Calculated properties

crystal	system	method	remark	result
Ru(0001)-(2×2)-O (hcp hollow, 1/4 ML)	band of the skeletal bend at C bonded to three C, Pt and Ru (mixed with the rock of CH2 bonded to C and Ru; skeletal bend at CH bonded to two C and Pt; the 4th highest in wavenumber of 4 such; one mode per cell) at the reacting site after the step Pt(MeCp)Me3 → C9H15Pt* + H* (Pt(MeCp)Me3 dissociates at a C-H bond of the ring's methyl), simulation cell of 1.0 nm²	rev-vdW-DF2	such values missed their lab check in r2SCAN+rVV10; the product may have lower forms	harmonic vibrational wavenumber ν̃ 368 1/cm
Ge (germanium)	nearest-neighbor In_Ge–P_Ge pair, at the measured lattice, charge 0, C3v symmetry, local vibrational mode: the 2nd highest of 2	r2SCAN	-	ω_harm 337 1/cm; vibrational wavenumber in the harmonic approximation using a cell with 64 sites and a single k point 337 1/cm